We ran B2GP-PLYP-D3(BJ)//ωB97X-D3(BJ) on the ionizing collision of an electron with a free MoHF2 molecule producing MoHF + F⁺ + 2e (remark: not checked against measurements) and found that its thermochemical threshold at 0 K is 22.73 eV.

When one Cs atom on free-standing graphene with a divacancy (where it lands) is calculated with r2SCAN+rVV10, the atoms-in-molecules (AIM) charge on Cs is 0.88 e, the Hirshfeld atomic spin moment, Cs is 0.00 μB, the N↑ − N↓ is 0 μB and the shortest Cs-C distance is 3.23 angstrom.

When the aqueous cleavage of the Si-Ge bond of Si(OSiH3)3-GeH3 (a cluster model of SiGe under its native oxide) by water (3 further explicit waters, in pure water, associative path) is calculated with B3LYP-D4/C-PCM (remark: this method missed its lab check; ωB97M-V's barriers for Ge and SiGe are far above those from measured etch rates), the Gibbs free energy rise ΔG (25 °C, between the two barrier-defining points of ωB97M-V) is 107.2 kJ mol⁻¹.

We ran LAK + Landauer transport on substitutional Al on Ru sites at the Σ3 (111)[1-10] STGB in CsCl-structured RuAl (with 1.62 solute atoms per square nanometre) (remark: the same calculation in r2SCAN missed its lab check on pure metals' clean boundaries; may not be converged) and found that its impurity-induced excess boundary resistance (resistance × area) is 0.56 fΩ m², its specific resistance (resistance × area) is 2.09 fΩ m², its ⟨R⟩, average electron reflection probability is 74.4 % and its ballistic Landauer conductance per unit area is 0.3554 ×10¹⁵ S/m².

When substitutional Bi in cubic diamond (C) (defect charge of +1) is calculated with DFT (PBEsol) (remark: from a small supercell, whose images affect the defect strongly), the d_Bi–C (4 nearest C) is 1.92 angstrom and the harmonic bismuth–carbon stretch constant for the 4 closest carbon atoms is 33.2 eV/Å².

We ran rev-vdW-DF2//r2SCAN+rVV10 on the reaction O-H* + Ru(tmm)(CO)3 → O-Ru(CO)3(tmm·H)* (Ru(tmm)(CO)3 = tricarbonyl(trimethylenemethane)ruthenium) at a full inhibitor layer of pivalic acid (bound by tBuCOOH + OH* → C5H9O2* + H2O; 2.8 per nm²) on amorphous SiO2 with 4.1 OH per 100 Å² of surface (slab cell with a surface area of 1.45 nm²) (remark: not checked against measurements; one patch of a glass that a learned potential made; the slab has a lower form) and found that its transition-state energy relative to the separated reactants is 1.79 eV, its ETS − EIS, with the adsorbed state as initial state (IS) is 2.34 eV, its TS energy on the inhibited surface relative to that on the uninhibited surface, each at its best site is 1.55 eV and its ΔE, separated reactants → adsorbed products is 0.64 eV.

When the transition state for diffusion of N into the Si-terminated TaSi2(10-12) surface (1.0 N atoms/nm², between its most stable site up to 2.15 Å deep and that 2.15 to 4.3 Å deep) is calculated with rev-vdW-DF2 (remark: the saddle leads to a state with a displaced host atom), the Δr_max (host atoms) is 2.26 angstrom and the elastic strain energy stored in the host lattice is 3.64 eV.

When an O atom (bonded to 1 In, 1 Ga and 2 Zn at 1.88 to 2.21 Å) in low-density a-InGaZnO4 model with ρ = 5.53 g·cm⁻³ (no defects, quench #5) is calculated with r2SCAN meta-GGA (remark: such values missed their lab check; a learned potential made the glass), the ¹⁷O QCC (C_Q) is -1.65 MHz and the EFG tensor asymmetry is 0.88.